Simulation summary

r2SCAN gives CaPdN [P4_2/mmc] a permittivity at 633 nm (ε1) of 0.98 and a permittivity at 633 nm (ε2) of 4.7.